DFT results

According to DFT-PBE, Zr2As3P (Pm) has a unit-cell parameter a of 6.769 Å, a b lattice parameter of 3.669 Å, a unit-cell parameter c of 9.045 Å and a conventional-cell β of 90.26 deg.